{"compound": "B2 S3", "space_group": "#152", "method": "MACE-MPA-0+D3(BJ) (machine-learned potential)", "Hill-averaged shear modulus GH [GPa]": 19.43, "VRH Young's modulus [GPa]": 47.85, "C11 [GPa]": 59.28, "C12 [GPa]": 16.73, "C13 [GPa]": 17.30, "C33 [GPa]": 47.20}
{"compound": "YbPd₂ intermetallic", "space_group": "#227", "method": "PET-OMat-S (machine-learned potential)", "Hill-averaged shear modulus GH [GPa]": 47.49, "VRH Young's modulus [GPa]": 125.9, "C11 [GPa]": 167.2, "C12 [GPa]": 97.13, "C44 [GPa]": 58.22, "Poisson's ratio (Voigt–Reuss–Hill average)": 0.326}